At the r²SCAN level, tungsten (space group Im-3m, cubic) (under hydrostatic tension) shows a separation r(W–W) of the neighboring atoms pulled apart most on loading to 10% mean linear strain of 3.017 Å.